Ti3Mn2Ir intermetallic [P4/mmm, No. 123] by DFT-r2SCAN => unscreened plasma energy of free electrons 4.07 eV, least unscreened plasma energy over polarisations 3.46 eV, lowest plasmon 14.83 eV, sunlight absorbed by an opaque piece 43 %, daylight through a 10 nm film 16 %, width of hyperbolic range 0.00 eV
Mg3Cu2Al [Fd-3m] by DFT-r2SCAN => unscreened plasma energy of free electrons 3.22 eV, lowest plasmon 12.82 eV, plasmonic quality −ε1/ε2 at 633 nm 1.1, sunlight absorbed by an opaque piece 24 %, daylight through a 10 nm film 17 %, mean interband ε2 from 800 to 2500 nm 83
Zr4Au3 [I4/mmm] by DFT-r2SCAN => unscreened plasma energy of free electrons 3.75 eV, least unscreened plasma energy over polarisations 3.12 eV, lowest plasmon 13.49 eV, sunlight absorbed by an opaque piece 43 %, daylight through a 10 nm film 20 %, width of hyperbolic range 0.00 eV
SrPt3Zn2 intermetallic [P6/mmm, No. 191] by DFT-r2SCAN => unscreened plasma energy of free electrons 5.42 eV, least unscreened plasma energy over polarisations 3.90 eV, lowest plasmon 6.21 eV, plasmonic quality −ε1/ε2 at 633 nm 0.06, sunlight absorbed by an opaque piece 37 %, daylight through a 10 nm film 22 %